* monoclinic ZnMoO4: r²SCAN, of the electrons alone, at long wavelengths refractive index (RI) 2.337, birefringence Δn 0.237
* Ag3Cl4 in No. 221: r2SCAN meta-GGA magnetic moment per atom 0.00 μB/atom
* Y2Co3Al9 in No. 63: r2SCAN meta-GGA direction-averaged CLTE at 300 K (full QHA with r2SCAN) 10.4 ppm/K, percentage of the positive CTE contribution offset by negative-Grüneisen modes at 300 K (r2SCAN) 0.0 %
* Au2GaAl3 in P-4m2: DFT (PBEsol) cell volume per atom 18.1 Å³/atom
* Pd2Te4Se3 in R3: r²SCAN+rVV10 width of the photon-energy range with indefinite permittivity 0.00 eV, chroma 2, L* 90, CIE a* 0.00, yellowness (b*) 2, minimum plasma energy over polarizations 4.15 eV
* LaBN2 in P-6: r2SCAN meta-GGA high-frequency relative permittivity 5.74, lowest Γ-point optical vibrational wavenumber 38 1/cm, highest zone-centre phonon wavenumber with the longitudinal-optical (LO) correction 1305 1/cm, average frequency of the IR-active modes 176 1/cm
* LuIn2 in No. 65: DFT (PBEsol) line resistivity at 8 nm linewidth and 300 K (square cross-section) 28.1 μΩ-cm
* HfSeS in No. 164: HSE06 hybrid DFT calculated minimum direct energy gap 1.84 eV
* Tl3NbMo2S6 in P-62m: r²SCAN, for the best-conducting or the mean polarisation lowest plasmon excitation energy (polarization-averaged or polarized along the best-conducting direction) 8.81 eV
* tetragonal CsPb2Br5: the Wannier-Mott model (on r²SCAN's masses and permittivity) Wannier-Mott exciton radius 4.2 Å, exciton binding energy in the hydrogenic Wannier model 0.381 eV
* Dy2AuAl6Si4 in No. 166: r2SCAN meta-GGA mass per unit volume 5.22 g/cm³, energy relative to competing phases -2 meV atom⁻¹, electronic density of states at the Fermi level N(E_F) 0.21 per eV per atom
* K2SiOTe2 in No. 4, wavelength: 1064: at 1064 nm, r²SCAN carried to HSE06's gap by Miller's rule d_eff (1064 nm, best phase-matching direction) 1.89 pm/V, phase-matched second-harmonic figure of merit d_eff²/n³ at a fundamental wavelength of 1064 nm 0.54 pm²/V², powder SHG coefficient at 1064 nm 1.65 pm/V, maximum SHG coefficient d for parallel pump and harmonic polarizations at 1064 nm 2.65 pm/V
* BaAuSb in No. 194: r2SCAN meta-GGA mass per unit volume 8.06 g/cm³, cohesive energy of the solid 3.75 eV per atom, electronic density of states at the Fermi level N(E_F) 0.03 per eV per atom
* BiBr3 in No. 12: r²SCAN+rVV10 low-frequency dielectric constant 11.6
* AgCuSe in No. 67: HSE06 hybrid DFT calculated bandgap 1.53 eV
* CsCuS2 in Cmcm: r2SCAN meta-GGA cell volume per atom 33.0 Å³/atom